First-principles data

LiAgUF8 (I-4m2) by HSE06 (remark: doubtful: the cell and its end members may not have kept one structure) => excess enthalpy over a mechanical mixture of I4/mmm Ag2UF8 and I4/mmm Li2UF8 27.61 meV per atom